{"compound": "α-quartz silicon(IV) oxide", "system": "Cr-for-Si substitution (Cr_Si), charge -2, spin 2, about C2 symmetry, nucleus: Si with 4 O at 1.56 to 1.65 Å, 3.11 Å from the atom with the most spin, mean of 2 alike", "method": "r2SCAN on HSE06 geometries", "remark": "the isotropic part lacks core polarization", "isotropic HFCC of ²⁹Si [MHz]": -0.22, "A_dip(²⁹Si) (A∥ = A_iso + 2A_dip) [MHz]": -0.54}
{"compound": "diamond cubic elemental silicon", "system": "Cr-B pair (Cr_i–B_Si), charge 0, spin 5/2, about C3v symmetry, nucleus: Si with 1 B at 2.07 Å and 3 Si at 2.39 Å, 4.31 Å from the atom with the most spin", "method": "hybrid DFT (HSE06)", "remark": "the isotropic part lacks core polarization", "isotropic HFCC of ²⁹Si [MHz]": -4.46, "A_dip(²⁹Si) (A∥ = A_iso + 2A_dip) [MHz]": -0.09}
{"compound": "4H-carborundum", "system": "vacancy-Cl pair (V_C–Cl_C), 4H polytype, charge +2, spin 1/2, on the quasi-cubic site of C and the quasi-cubic site of C, about C1 symmetry, nucleus: Si with 4 C at 1.88 to 1.89 Å, 6.25 Å from the atom with the most spin", "method": "hybrid DFT (HSE06)", "remark": "the isotropic part lacks core polarization", "isotropic HFCC of ²⁹Si [MHz]": -15.8, "A_dip(²⁹Si) (A∥ = A_iso + 2A_dip) [MHz]": -2.37}
{"compound": "beta-trisilicon tetranitride", "space_group": "P63/m", "system": "Ga-for-Si substitution (Ga_Si), charge 0, spin 1/2, about Cs symmetry, nucleus: Si with 4 N at 1.72 to 1.77 Å, 1.77 Å from the atom with the most spin, mean of 2 alike", "method": "DD-PBE0 on HSE06 geometries", "remark": "the isotropic part lacks core polarization", "isotropic HFCC of ²⁹Si [MHz]": 25.5, "A_dip(²⁹Si) (A∥ = A_iso + 2A_dip) [MHz]": 0.20}
{"compound": "zinc-blende Si0.5Ge0.5", "space_group": "F-43m", "system": "Ge monovacancy (V_Ge), an ordered alloy, charge -3, spin 1/2, about C2v symmetry, nucleus: Si with 4 Ge at 2.41 to 2.46 Å, 4.39 Å from the atom with the most spin, mean of 2 alike", "method": "PBEsol on HSE06 geometries", "remark": "a lower, rearranged state exists; the state is in doubt; the isotropic part lacks core polarization", "isotropic HFCC of ²⁹Si [MHz]": -31.0, "A_dip(²⁹Si) (A∥ = A_iso + 2A_dip) [MHz]": -4.39}
{"compound": "sinoite (disilicon dinitride oxide)", "system": "vacancy-Al pair (V_N–Al_Si), charge +1, spin 1/2, about C1 symmetry, nucleus: Si with 1 O at 1.59 Å and 2 N at 1.69 Å, 3.12 Å from the atom with the most spin", "method": "PBEsol on HSE06 geometries", "remark": "this charge is never the stable one; not fully relaxed; the isotropic part lacks core polarization", "isotropic HFCC of ²⁹Si [MHz]": -151, "A_dip(²⁹Si) (A∥ = A_iso + 2A_dip) [MHz]": -18.3}